Calculations on CN₃TaW₃ (P3m1) with DFT (r2SCAN) (remark: doubtful: it includes the strain energy of another functional's geometry) yield an energy of formation of -0.42 eV per atom.
Calculations on K3RbSeO4 (R3m) with MACE-MPA-0 (machine-learned potential) yield an energy of formation of -1.27 eV per atom.
Calculations on BGaP₂ (P3m1) with PW91 yield an energy of formation of -0.13 eV per atom.
With DFT (PBEsol), we obtain for CNbZr (P3m1) (remark: doubtful: it includes the strain energy of another functional's geometry) an energy of formation of -0.56 eV per atom.
With SevenNet-l3i5+D3(BJ) (machine-learned potential), we obtain for Cd₂HgMgSe₄ (Cm) an energy of formation of -0.61 eV per atom.
Calculations on Ba₂FeTaO₆ (barium iron tantalate) (P4/mmm) with LAK (remark: doubtful: it includes the strain energy of another functional's geometry) yield an energy of formation of -2.89 eV per atom.
With PET-OMAD-S (machine-learned potential), we obtain for β-lithium aluminide (Fd-3m) an energy of formation of -0.17 eV per atom. Experimentally, it has a formation enthalpy of -13 kcal/mol (298 K).
With SevenNet-l3i5 (machine-learned potential), we obtain for Cr4TiCN4 (P3m1) an energy of formation of -0.58 eV per atom.